Calculated properties

Compound, Space group, Case, Theory, Remark, Result
pristine NiSi(010) in the Pnma setting with b as the smallest lattice parameter, -, "surface Si atom (bonded to 4 Ni and Si, and to C of the adsorbate; 0.1 Å above the adsorbate-free surface's top heavy atom) beside reacted CF2 (split into CF (on Ni and Si) and F (on Si)), coverage 0.89 per nm²", r2SCAN on r2SCAN+rVV10 geometries, "the thin slab distorts; the surface is metastable, as it has a lower form; other products may be lower", "Bader charge of Si (ground state) 0.96 e; Bader charge of Si (with the core hole, counting its charge) 0.07 e"
"bare CoSi2(111), ending in a Si-Co-Si trilayer", -, "surface Si atom (bonded to 3 Co and Si, and to Si of the adsorbate; level with the adsorbate-free surface's top heavy atom) beside intact adsorbed SiCl2, coverage 0.91 per nm²", r2SCAN on r2SCAN+rVV10 geometries, -, "Bader charge of Si (ground state) 0.44 e; Bader charge of Si (with the core hole, counting its charge) -0.57 e"
alpha-quartz SiO2, P3_221, "hydrogen at an interstitial site (H_i), charge +1, atom: Si with 4 O at 1.58 to 1.76 Å, 2.3 Å from the defect", r2SCAN meta-GGA, -, Bader charge of Si (ground state) 3.22 e; change in the Bader charge of Si (from the perfect crystal) -0.01 e
p(2×2) asymmetric-dimer reconstruction of clean Si(100), -, surface Si atom (bonded to 4 Si; 1.5 Å below the surface's top heavy atom; one of 8 alike), r2SCAN on r2SCAN+rVV10 geometries, -, "Bader charge of Si (ground state) 0.00 e; Bader charge of Si (with the core hole, counting its charge) -1.38 e"
clean TiN(100), -, "Si atom (in C3H9Si; bonded to 3 C, and to N of the surface) of the adsorbed product of the step SiMe3(NMe2) → SiMe3* + NMe2*, coverage 0.86 per nm²", r2SCAN on r2SCAN+rVV10 geometries, the product may have lower forms; the hole is probably overscreened in this small cell, "Bader charge of Si (with the core hole, counting its charge) 2.08 e; adsorbate's gain of Bader electrons with the core hole (which overstates the charge transfer) 0.69"
TiC, Fm-3m, interstitial silicon diffusion, r2SCAN meta-GGA, -, Bader charge of Si (at the transition state) 2.05 e; magnetic moment of Si (at the transition state) 0.0 μB; relaxation volume (at the transition state) 19.3 Å³; shortest Si-C distance (at the transition state) 1.73 Å; shortest Si-Ti distance (at the transition state) 2.07 Å
"4H-SiC(0001), with one OH on each top Si atom", -, "surface Si atom (bonded to 3 C, and to O of the adsorbate; 1.7 Å below the adsorbate-free surface's top heavy atom) beside reacted atomic O (turned into HO2 (with OH from the slab, on Si)), coverage 1.02 per nm²", r2SCAN on r2SCAN+rVV10 geometries, an idealized termination; other products may be lower, "Bader charge of Si (ground state) 2.86 e; Bader charge of Si (with the core hole, counting its charge) 2.05 e"
β-Si3N4(0001) slab terminated by 6.0 NH2 and 6.0 NH per square nanometer of surface, -, "surface Si atom (bonded to 3 N, and to O of the adsorbate; 1.4 Å below the adsorbate-free surface's top heavy atom) beside reacted butanal (turned into C4H10NO (with NH2 from the slab, on Si)), coverage 0.67 per nm²", r2SCAN on r2SCAN+rVV10 geometries, other products may be lower, "Bader charge of Si (ground state) 3.12 e; Bader charge of Si (with the core hole, counting its charge) 3.17 e"
clean C54-TiSi2(001) slab, -, "surface Si atom (bonded to 3 Si and 4 Ti, and to Al of the adsorbate; 0.6 Å below the adsorbate-free surface's top heavy atom) beside intact adsorbed AlMe2(OiPr), coverage 0.64 per nm²", r2SCAN on r2SCAN+rVV10 geometries, "the thin slab distorts; the surface is metastable, as it has a lower form; a bond of the surface opens", "Bader charge of Si (ground state) -0.97 e; Bader charge of Si (with the core hole, counting its charge) -1.89 e"
zinc-blende Si0.5Ge0.5, -, "hydrogen at an interstitial site (H_i), an ordered alloy, charge -1, atom: Si with 1 H at 1.61 Å and 4 Ge at 2.38 to 2.63 Å, 1.6 Å from the defect", r2SCAN meta-GGA, -, Bader charge of Si (ground state) 0.86 e; change in the Bader charge of Si (from the perfect crystal) 0.51 e
"Ir(111)-(2×2)-O (θ = 1/4, fcc sites)", -, "Si atom (in Cl2Si; bonded to 2 Cl, and to O and Ir of the surface) of reacted SiHCl3 (split into Cl2Si (on Ir and O), H (on O) and Cl (on Ir)), coverage 0.98 per nm²", r2SCAN on r2SCAN+rVV10 geometries, other products may be lower, "Bader charge of Si (ground state) 2.54 e; Bader charge of Si (with the core hole, counting its charge) 1.76 e; adsorbate's gain of Bader electrons with the core hole (which overstates the charge transfer) 1.34"
Al, Fm-3m, "substitutional silicon dopant (SiAl), 108-site supercell", r2SCAN meta-GGA, -, Bader charge of Si -1.66 e; shortest Si-Al distance 2.80 Å; displacement of Si off the lattice site 0.00 Å; coordination number of Si 12; relaxation volume -2.0 Å³; isotropic value of the elastic dipole tensor -1.2 eV